{"compound": "ClI₂La", "space_group": "No. 87", "method": "r2SCAN+rVV10", "calculated bandgap [eV]": 2.85}